Q: What does DFT-PBEsol give for the (10-10) facet of LaNiIn (#189) (12.8-Å-thick slab)?
A: The density of states within about 0.2 eV of the Fermi energy is 0.855 states/eV per atom.

Q: What does DFT (r2SCAN) give for a slab model of the (0001) surface of Cu3Si (about 8 Å thick, with gold in place of the outermost copper)?
A: The density of states within about 0.2 eV of the Fermi energy is 0.323 states/eV per atom.

Task: estimate the DFT (r2SCAN) result for the (100) surface of Hf3NbCN2 (Imm2) (11.1 Å film).
Answer: density of states within about 0.2 eV of the Fermi energy 0.478 states/eV per atom

Task: estimate the hybrid DFT (HSE06) result for the (110) facet of Sc2Ni6Si (#12) (8.6-Å-thick slab).
Answer: density of states within about 0.2 eV of the Fermi energy 0.439 states/eV per atom

Q: What does DFT (r2SCAN) give for the (001) surface of Hf2Sb (I4/mmm) (18.9 Å film)?
A: The density of states within about 0.2 eV of the Fermi energy is 1.052 states/eV per atom.

Task: estimate the DFT (r2SCAN) result for BaPtZn (#194).
Answer: density of states within about 0.2 eV of the Fermi energy 0.417 states/eV per atom

Task: estimate the DFT (r2SCAN) result for a slab model of the (100) surface of RuCoNiAl (thickness: approx. 7 Å).
Answer: density of states within about 0.2 eV of the Fermi energy 0.617 states/eV per atom, spin polarisation near the Fermi level -20.77 % and maximum atom-resolved spin moment 1.858 μ_B

Q: What does r2SCAN+SOC give for the (100) facet of RbCuF3 (#140) (11.8-Å-thick slab)?
A: The density of states within about 0.2 eV of the Fermi energy is 0.252 states/eV per atom.

Task: estimate the DFT-PBEsol result for BaPdSiGe2 (#107).
Answer: density of states within about 0.2 eV of the Fermi energy 0.379 states/eV per atom, Voigt–Reuss–Hill shear modulus 44.59 GPa, Young's modulus (Voigt–Reuss–Hill average) 113.7 GPa, single-crystal elastic constant C11 135.8 GPa, single-crystal elastic constant C12 55.09 GPa and single-crystal elastic constant C13 60.72 GPa

Q: What does hybrid DFT (HSE06) give for Zr2AgAl2 (#127)?
A: The density of states within about 0.2 eV of the Fermi energy is 0.307 states/eV per atom.

Q: What does optB86b-vdW give for a slab model of the (110) surface of SrLaAgIn (about 8 Å thick, with gallium in place of the outermost indium)?
A: The density of states within about 0.2 eV of the Fermi energy is 0.812 states/eV per atom.

Q: What does DFT (r2SCAN) give for FeCo3Ge (Cmcm)?
A: The density of states within about 0.2 eV of the Fermi energy is 0.531 states/eV per atom, the spin polarisation near the Fermi level is -37.08 % and the maximum atom-resolved spin moment is 3.044 μ_B.